Calculated properties

| formula | space group | functional | result |
|---|---|---|---|
| Ta4MoC5 | I4/m | DFT-LDA | TDDFT absorption depth at 30.4 nm 5.7 nm; TDDFT absorption depth at 58.4 nm 5.8 nm; TDDFT reflectance at 30.4 nm 4.41 %; TDDFT reflectance at 58.4 nm 33.0 % |
| NaTlBr4 | I-42m | r2SCAN+rVV10 | frequency of the lowest-lying optical mode 33 cm^-1; highest zone-centre vibrational frequency including the LO shift 213 cm^-1; Na vibrational wavenumber (in phase with its own images) 109 cm^-1 |